DFT results

Within DFT (LDA), Sn4S6TeSe (space group Pm) (remark: doubtful: it includes the strain energy of another functional's geometry) is found to have an energy of mixing from Sn2S3Se and Sn2S3Te in the P21/m structure of 4.837 meV/atom.